{"compound": "TlBiSeS", "space_group": "R3m", "method": "r²SCAN+rVV10", "E_hull [meV per atom]": 3, "cohesive energy [eV/atom]": 3.17, "theoretical density [g/cm^3]": 7.75, "ΔH_f (incl. SOC) [eV/atom]": -0.391}